Computed values

r2SCAN meta-GGA gives CrCs2H5 (space group P4/mmm, No. 123) a largest atomic moment of 2.23 μB, a magnetisation of 0.00 T and a lead of parallel spins over the best other order of -45 meV per magnetic atom.

DFT (PBE) gives CeGa2 (space group Imma) a volume of 21.7 Å³ per atom.

r2SCAN meta-GGA gives rock salt strontium sulfide an electronic permittivity by r2SCAN of 4.28. In experiments on SrS (Fm-3m), the electronic permittivity is 4.4 (rock-salt).

r2SCAN meta-GGA predicts that RhScGe (space group Pnma, No. 62) has a shear modulus of 66.5 GPa and a Young's modulus of 173 GPa.

r2SCAN meta-GGA predicts that Au7Rb2As4 (space group C2, No. 5) has a magnetic moment of 0.00 μB per atom.

r2SCAN meta-GGA gives YbCuSb (space group P63/mmc) a shear modulus of 38 GPa and a Young's modulus of 95 GPa.

HSE06 hybrid DFT predicts that sodium manganese trifluoride (space group Cmcm, No. 63) has a calculated least direct gap of 5.07 eV and a density of 3.57 g/cm³. Experimentally, NaMnF3 (Pnma) has a density of 3.48 g/cm³.

DFT (PBEsol) gives CuZn2GaTe4 (space group I-42m) a density of 5.88 g/cm³.